compound & space group & system & theory & remark & result \\
\hline
reaction Ru(acac)2(CO)2* → Ru(CH3C(O)CC(CH3)O)(acac)(CO)2* + H* on Al-terminated RuAl(100) & - & acac: acetylacetonate & rev-vdW-DF2 & this method puts whole depositions too far uphill; a bond is so stretched that an adsorbate may be little more than its pieces & ΔEr (each adsorbed species calculated separately) -0.75 eV \\
fcc Rh(100) surface with 1 ML of H adsorbed in a (1×1) structure & - & (1×1) surface cell & r2SCAN + Boltzmann transport & this method missed its lab check; the layer's order was imposed; the layer has no moiré or disorder to scatter from & fraction of drift momentum lost in surface scattering, 1 - p (0 if specular) 0.316; resistivity size-effect coefficient per surface, Δρ × t, thick-film limit 2.10 μΩ cm nm \\
monoclinic hafnium oxide & P21/c, no. 14 & nitrogen–aluminum complex (NO–AlHf), lowest-energy structure taken separately for each charge & r2SCAN & the pair may not be bound; its two charges lie on unlike sites or axes; not checked against measurements & charge-state transition level (2+/2-) referenced to the VBM 1.56 eV; shift per unit pressure of the (+2/-2) defect level measured from the valence band edge, ET − EV 4 meV/GPa; pressure coefficient of EC − ε(+2/-2) 2 meV/GPa \\
a-Si3N4 with an areal density of 4.3 per nm² for NH2 and 4.3 per nm² for NH & - & (tert-butyl)phosphine adsorbed, 1.16 nm² periodic slab model & r2SCAN+rVV10 & not checked against measurements; one patch of a glass that a learned potential made; the slab has a lower form & ΔE_ads for the molecularly adsorbed state (negative = stable) -0.54 eV \\
free-standing puckered monolayer GeS with two neighboring sulfur vacancies in the same atomic plane & - & - & dielectric-dependent range-separated hybrid r2SCAN & a further charge may be stable; a charge is only barely stable & q at EF = E_VBM + Eg/2 0.00 e; upper end of the range of stable charges 2 e; q_min (stable charge states) -1 e \\
CH2CHCC adsorbed on the Mo(111) surface & - & - & RPBE//rev-vdW-DF2 & the same calculation in rev-vdW-DF2 missed its lab check & formation energy referenced to gas-phase CH4 and H2 4.38 eV \\
bare CoSi2(111), ending in a Si-Co-Si trilayer & - & surface Co atom (bonded to 7 Si, and to Al of the adsorbate; 0.6 Å below the adsorbate-free surface's top heavy atom) beside intact adsorbed AlCl3, coverage 0.91 per nm² & PBEsol ΔSCF on r2SCAN+rVV10 geometries & its lab check passed, but had no case like this & Co 2p3/2 chemical shift referenced to the substrate's own Co 2p3/2 line 0.16 eV \\
amorphous SiO2 surface bearing 4.1 OH groups per nm² & - & bis(ethylcyclopentadienyl)ruthenium adsorbed on a full inhibitor layer of 1,2,4-triazole (bound by triazole + OH* → C2H2N3* + H2O; 3.4 per nm²), 1.45 nm² periodic slab model & r2SCAN+rVV10 & not checked against measurements; one patch of a glass that a learned potential made; the slab has a lower form & ΔE_ads for the molecularly adsorbed state (negative = stable) -0.79 eV \\